Calculated properties

## AlN (space group P6₃mc, hexagonal), interstitial Mg at the core of the pure screw threading dislocation with b = [0001], b = [0001], line direction [0001], lowest-energy core found, one defect every 10.0 Å along the line
DFT-r2SCAN results
distance from Mg to its nearest atom (at the core, charge 0): 2.10 Å
Löwdin charge of Mg (at the core, charge 0): 1.66 e
distance of its best site from the core's centre (charge 0): 2.1 Å
excess Voronoi volume of its best site in the clean core (charge 0): 6.3 %